{"compound": "ordered CdSn0.5Ge0.5As2", "space_group": "I-4, No. 82", "method": "rSCAN", "energy of mixing from CdSnAs2 and CdGeAs2 in the I-42d structure [meV/atom]": 3.400}